Calculated properties

Compound & Case & Theory & Remark & Most stable defect charge state at the valence-band edge of 4H-SiC [e] & Stable charge state at the CBM of 4H-SiC [e] \\
\hline
C interstitial near the SiO₂/4H-SiC(112̄0) interface & 0.8 Å into the amorphous SiO2 from interface 1, bonded to 1 C + 1 O at charge +2, bonded to 1 C + 1 O + 1 Si at charge 0 & hybrid DFT (HSE06) & one site in one model; shallow levels aren't counted & 2 & 0.00 \\